At the r²SCAN level, a Zn atom (bonded to 4 O; 3.51 Å from the defect) at an O vacancy holding one H (charge +1; as H on metal; the missing O was bonded to 1 In and 2 Ga; nearest metals In at 2.0 Å, Ga at 2.7 Å, Ga at 2.9 Å, Zn at 3.2 Å and Zn at 3.3 Å) in amorphous InGaZnO4 with a low mass density of 4.75 g cm⁻³ (remark: not checked against measurements; a learned potential made the glass; includes a lasting rearrangement of the glass; without the cell's charged background, about 0.2 eV higher per unit of positive charge; with the core hole its sign may differ) shows an initial-state Zn 1s binding-energy shift (relative to its element's mean in the defect-free film) of 0.10 eV and an initial-state Zn 1s binding-energy shift (relative to the same atom without the defect) of -0.12 eV.
At the r²SCAN level, a Zn atom (bonded to 4 O; 2.38 Å from the defect) at interstitial H (charge -1; as a hydroxyl; nearest metals Zn at 2.2 Å, Zn at 2.4 Å, Zn at 2.4 Å, In at 2.6 Å and Zn at 2.7 Å) in non-crystalline In-Zn oxide of metal composition In:Zn = 1:3 (remark: not checked against measurements; a learned potential made the glass; it may ionize in a larger cell; metals trap two of the electrons, and in HSE06 such forms are almost never as stable as charge +1; includes a lasting rearrangement of the glass; without the cell's charged background, about 0.2 eV higher per unit of positive charge; with the core hole its sign may differ) shows an initial-state Zn 1s binding-energy shift (relative to its element's mean in the defect-free film) of -0.11 eV and an initial-state Zn 1s binding-energy shift (relative to the same atom without the defect) of -0.08 eV.